Simulation summary

Within SevenNet-0 (machine-learned potential), a neutral Va_F center in cubic CaF2 in Fm-3m (supercell size: 24 atoms, chemical potential limit: F-rich) is found to have a formation energy E_f of 6.87 eV.
Within PBE, tetragonal CoNiSnSi in P4mm is found to have a formation energy of 0.02 eV/atom.
Within PBEsol, trigonal Ge6S3Se2Te in P3m1 is found to have an a of 3.884 Å and a length of lattice vector c of 19.39 Å.
orthorhombic LiGaS2 in Pmn21 was studied in LDA, where its computed band gap Eg equals 1.40 eV. As measured, LiGaS2 (Pna21) has a band gap of 4.15 eV.
Within r2SCAN, rhombohedral InScGa2O6 in R3 is found to have a volume of 10.9 Å³ per atom.
Within r2SCAN, a neutral O vacancy (4-fold site) in Ba2LaNbO6 in C2/m (40-atom cell) is found to have a maximum host-atom displacement Δr_max of 0.229 Å.
Within PBE, orthorhombic PtSi(001) in Pnma (9.0-Å-thick slab) is found to have a surface energy of 1.43 J/m².
orthorhombic RbKAl2F8 in Cmmm was studied in PBEsol, where its relative permittivity εr (electronic contribution, averaged over directions) equals 2.058 and its directionally averaged long-wavelength refractive index equals 1.435.
Within AM05, a neutral Al-on-Nb antisite in Nb6AlGa in Pm-3 (32-atom cell) is found to have a DOS near EF (about ±0.4 eV) of 1.042 states/eV per atom.
Within PBEsol, rhombohedral Mg5Ge(10-10) in R32 (9.4-Å-thick slab) is found to have a DOS near EF (about ±0.2 eV) of 0.398 states/eV per atom.
A two-dimensional structure of trigonal CuI in P3m1 (thickness of 4 layers) was studied in PBEsol+D3(BJ) (remark: doubtful), where its ionization potential equals 4.67 eV. In the lab, CuI (F-43m) shows an ionisation energy of 6 eV (photoemission threshold).
Within r2SCAN, Zr substituting for Sc in ScTe in P63/mmc (25% Zr) is found to have an a of 4.147 Å, a length of lattice vector c of 13.65 Å, a mean dopant-site bond length (CN = 6) of 2.947 Å and a per-atom volume change ΔV/V0 of -0.358 %.
Within r2SCAN, orthorhombic GeSi4C(010) in Imm2 (3.7-Å-thick slab) is found to have a work function of 4.77 eV.
Within PBE+D3(BJ), a two-dimensional structure of monoclinic SnGeS2Se2 in Pm (thickness of 2 layers) is found to have a cleavage energy of 0.37 J/m².
Within r2SCAN, TaNb3O10 in P1 (remark: doubtful: it includes the strain energy of another functional's geometry) is found to have an alloy formation enthalpy from the C2/c parent compounds Nb2O5 and Ta2O5 of 0.894 meV per atom.
Within HSE03, monoclinic SnGe2Te3(010) in Cm (4.2-Å-thick slab) is found to have an E_vac − E_CBM of 3.75 eV.
Within optB86b-vdW, a Ge_Si center (14-fold site) in orthorhombic TiTaSi4 in F222 (1 out of 24) is found to have a DOS near EF (about ±0.4 eV) of 0.284 states/eV per atom.
The (001) surface of rock-salt ZnO in Fm-3m (10.7 Å film) was studied in PW91 (remark: doubtful: it includes the strain energy of another functional's geometry), where its surface energy equals 0.51 J/m².
MgLaGa in P-62m was studied in PBE, where its bulk modulus B equals 50 GPa.
Within r2SCAN, orthorhombic PtNiAl2(100) in Pmn21 (4.1-Å-thick slab) (remark: doubtful) is found to have a DOS near EF (about ±0.2 eV) of 0.341 states/eV per atom.
Within PBE, simple cubic Ge(111) in Pm-3m (9.2-Å-thick slab) is found to have a work function of 4.08 eV. Experiment gives Ge (Fd-3m) a work function of 4.8 eV (single crystal, (111) face, p-type).
The (010) surface of CsRb in P21/m (12.6 Å film) was studied in PBEsol, where its mean distance to the closest neighbouring atom equals 4.971 Å, its z_max − z_min of the slab's atomic positions equals 8.471 Å and its shortest interatomic distance equals 4.961 Å.
orthorhombic Fe4Pt5Ni7 in Cmm2 was studied in PBE, where its computed band gap Eg equals 0.00 eV.
tetragonal NbSb5O6 in I4/mmm was studied in PBEsol, where its formation energy equals -0.85 eV/atom.
Within PBEsol, the (11-20) surface of ScGaN2 in R-3m (6.2 Å film) is found to have an ionization potential of 4.08 eV.
Within PBE, D022 TaPd3(100) in I4/mmm (7.9-Å-thick slab) is found to have a mean distance to the closest neighbouring atom of 2.659 Å, a z_max − z_min of the slab's atomic positions of 5.973 Å and a shortest interatomic distance of 2.634 Å.
Within PBEsol, barium incorporated on the thorium sublattice in ThRu$_{2}$ in I4$_{1}$/amd (+1% equibiaxial strain parallel to (001), Ba doping level 12.5%) (remark: doubtful: the average over energy may be far from the value at the Fermi level itself, and can even change the other way) is found to have a DOS near EF (about ±0.4 eV) of 1.143 states/eV per atom.
A neutral Va_N center (next to 2 Ga and 4 Sc) in monoclinic Sc4GaAl3N8 in Pm (supercell size: 32 atoms) was studied in PBEsol, where its mean outward displacement of first-shell atoms from the defect site equals 0.026 Å and its maximum host-atom displacement Δr_max equals 0.074 Å.
Within SCAN, monoclinic ReMo3Sb2S4 in Pm (remark: doubtful: it includes the strain energy of another functional's geometry) is found to have a formation energy of -0.47 eV/atom.
Within HSE06, trigonal InScO3(11-20) in P3m1 (11.8-Å-thick slab) is found to have a computed min. direct gap of 3.554 eV.
Within PBE, a thin film exposing the (100) face of ordered Sn0.5Si0.5 (approx. thickness 11 Å, Al instead of the outermost Si) is found to have a mean distance to the closest neighbouring atom of 2.851 Å, a thickness between the outermost atoms of 9.052 Å and a nearest-neighbor distance between a substituted site and the rest of the film of 2.844 Å.
A neutral Nb vacancy (next to 6 Se) in Nb2W2S3Se5 in P3m1 (36-atom cell) was studied in rev-vdW-DF2, where its DOS near EF (about ±0.4 eV) equals 0.347 states/eV per atom.